| compound | space group | functional | remark | energy of mixing ΔE_mix (reference states: In4N3Cl3 and In4N3Br3, both in space group Cm) [meV per atom] |
|---|---|---|---|---|
| In4N3BrCl2 | Cm | revPBE | doubtful: it includes the strain energy of another functional's geometry | -1.947 |